When a Cl atom (bonded to Si) of intact adsorbed Si(nPr)Cl3 on pristine Mo(110) (coverage 0.89 per nm²) is calculated with r2SCAN ΔSCF on r2SCAN+rVV10 geometries (remark: not checked against measurements; at best metastable, as a reacted form is lower), the initial-state part of the Cl 2p3/2 shift (relative to Cl bonded to Si in gaseous Si(nPr)Cl3, after adding the adsorbate-free surface's work function) is 1.16 eV.